compound & space group & theory & net moment [μB per atom] \\
\hline
Ba2YCoO5 & P21/c, monoclinic & r2SCAN+U & 0.0 \\